Computed values

SrPbZrTiO6 (#6) by GGA-PBE -> mean nearest-neighbour (NN) distance of strontium for a coordination number of 8 2.729 Å
Ba3SrZr4O12 (Pm) by GGA-PBE -> mean nearest-neighbour (NN) distance of strontium for a coordination number of 8 2.855 Å, mean nearest-neighbour (NN) distance of barium for a coordination number of 8 2.911 Å